SrS(100) [Fm-3m]/SrNiF6(11-20) [R-3m] heterostructure by r2SCAN+rVV10 with HSE06 band edges => valence band lineup (SrS measured from SrNiF6) 2.78 eV, conduction band lineup (SrS measured from SrNiF6) 2.37 eV
SnO2(100) [P42/mnm]/MgF2(110) [P42/mnm] heterostructure by r2SCAN+rVV10 with HSE06 band edges => valence band lineup (SnO2 measured from MgF2) 2.06 eV, conduction band lineup (SnO2 measured from MgF2) -4.72 eV